C6H12P6O2N8Cl6 (space group No. 2)
functional: r2SCAN+rVV10
B0: 13 GPa

CoAlO3 (space group No. 14)
functional: r²SCAN
formation energy: -2.30 eV atom⁻¹

TiW2C2 (space group No. 166), (01-18)-oriented surface
functional: r²SCAN
vacuum work function: 3.95 eV

CoTiN2 (space group I-42d)
functional: r²SCAN
theoretical density: 4.90 g/cc
E_coh per atom: 5.60 eV atom⁻¹

Zr4Zn2O (space group No. 12)
functional: r²SCAN
elongation of the Wulff shape: 1.02
Wulff shape flatness: 1.11
area fraction of the dominant facet family in the Wulff shape: 22 %
mean surface energy of the equilibrium morphology: 1.68 J/m2
energy of formation of a 5 nm nanocrystal: -0.788 eV atom⁻¹
sphericity (Wulff construction): 0.95

CaYPd6B (space group No. 216), (111)-oriented surface, slab: large
functional: BEEF-vdW, on RPBE's structures
E_ads(O) from BEEF-vdW: -0.17 eV

Ti2Fe4AlSiH (space group Pmmm), (010) surface, no spin
functional: PBEsol
γ_surf: 2.43 J/m2

CsPt2CuSi (space group No. 119)
functional: r²SCAN
formation energy: -0.12 eV atom⁻¹

Cu27Se16 (space group No. 6), (011)-oriented surface
functional: r²SCAN
γ_surf: 0.20 J/m2

Cs2TiW3O12 (space group No. 160), (11-20)-oriented surface
functional: r²SCAN
γ_surf: 0.59 J/m2

Sc3Rh2Au2 (space group I4/mmm)
functional: r²SCAN
shear modulus G: 37 GPa
Young's modulus: 101 GPa

Y2AgGaO5 (space group No. 187)
functional: r²SCAN
formation energy: -2.75 eV atom⁻¹

Cu2CdSiS4 (space group No. 7), phosphorus-for-sulfur substitution (PS)
functional: the study of a defect (r2SCAN, against HSE06's band edges)
E_form (mid-gap Fermi level, growth conditions favoring the defect): 0.73 eV

Li2V4O11 (space group No. 2)
functional: r2SCAN+U+rVV10
formation energy: -2.30 eV atom⁻¹

Sc3SbTe (space group No. 129)
functional: a learned potential, on slabs that it relaxed and DFT didn't
⟨γ⟩_Wulff (MLIP-relaxed slabs, not DFT-relaxed): 0.72 J/m2
area fraction of the dominant facet family in the Wulff shape (MLIP-relaxed slabs, no DFT relaxation): 51 %
Wulff shape flatness (MLIP-relaxed slabs, no DFT relaxation): 2.12
elongation of the Wulff polyhedron based on surface slabs relaxed by a machine-learned force field instead of DFT: 1
Wulff particle sphericity Ψ (surface slabs relaxed by a machine-learning force field, not DFT): 0.81

Hf3Pt3GaSn2 (space group No. 44)
functional: r²SCAN
volume: 20.8 A^3/atom

CuCd2MnS4 (space group I-42m)
functional: HSE06
calculated Eg: 0.00 eV

YPtAl2 (space group Cmcm)
functional: r²SCAN
magnetic moment: 0.00 μ_B/atom

ordered Mg0.25Zn0.75O (space group No. 31)
functional: r²SCAN
theoretical density: 5.00 g/cc
E_compound − E_competing phases: 24 meV atom⁻¹
E_coh per atom: 4.13 eV atom⁻¹

PbZr2N2 (space group No. 129)
functional: r²SCAN
volume: 16.1 A^3/atom

Re7CN2 (space group No. 194)
functional: r²SCAN
shear modulus G: 221 GPa
Young's modulus: 562 GPa

Na13Nb4O17 (space group P-1)
functional: r²SCAN
theoretical density: 3.82 g/cc
E_coh per atom: 4.94 eV atom⁻¹

Rb3CuSi4 (space group No. 59)
functional: HSE06
calculated Eg^dir: 1.76 eV
calculated Eg^SOC: 1.62 eV

PbSn(PO4)2 (space group No. 14)
functional: r2SCAN+rVV10
B0: 70 GPa